First-principles data

MoCdTlF7 (space group Cmcm, #63) was studied in r²SCAN+U, where its electron effective mass equals 4.50 m_e.
Ba2As2S5 (space group Pca21, #29) was studied in r²SCAN+rVV10, where its electron effective mass equals 0.44 m_e.
CsNa2Y2BO11P2 (space group Cmcm, #63) was studied in r²SCAN, where its electron effective mass equals 0.50 m_e.
U2Co3O8 (space group Pnnm, #58) was studied in r²SCAN+U, where its electron effective mass equals 8.30 m_e.
Within r²SCAN, HgCu2SiSe4 (space group I-42m, #121) is found to have an electron effective mass of 0.08 m_e.
Within r²SCAN+rVV10, PtNa2Te2 (space group Cmc21, #36) is found to have an electron effective mass of 0.51 m_e.
Within r²SCAN, GaCu2BSe4 (space group I-4, #82) is found to have an electron effective mass of 0.15 m_e.
Within r²SCAN+rVV10, C17H9Cl2NO3Pb (space group P-1, #2) is found to have an electron effective mass of 5.70 m_e.
WAl6Sr4O16 (space group I-43m, #217) was studied in r²SCAN, where its electron effective mass equals 0.57 m_e.
VUBa2O6 (space group R-3m, #166) was studied in r²SCAN+U, where its electron effective mass equals 2.60 m_e.
Within r²SCAN+rVV10, AsSe2 (space group C2/m, #12) is found to have an electron effective mass of 0.27 m_e.
Within r²SCAN+rVV10, Cu2C3N3H5I2 (space group P-1, #2) is found to have an electron effective mass of 13.00 m_e.